DFT results

* low-density amorphous InGaZnO4 (5.53 g/cm³), Zn atom (neighbours O at 1.87, 1.95 and 2.00 Å; nearest metal In at 3.02 Å; 2.02 Å from the defect) at an O vacancy (charge +1; the missing O was bonded to 2 In, 1 Ga and 1 Zn; nearest metals Ga at 1.7 Å, Zn at 2.0 Å, In at 2.5 Å, In at 2.9 Å and Ga at 3.2 Å): HSE06 on r²SCAN geometries (remark: not checked against measurements; a learned potential made the glass; the isotropic part lacks core polarization; this form is never the stable one in HSE06) isotropic ⁶⁷Zn hyperfine coupling 84.6 MHz, principal ⁶⁷Zn hyperfine value (smallest in size) 77.6 MHz, principal ⁶⁷Zn hyperfine value (middle in size) 80.5 MHz, principal ⁶⁷Zn hyperfine value (largest in size) 95.7 MHz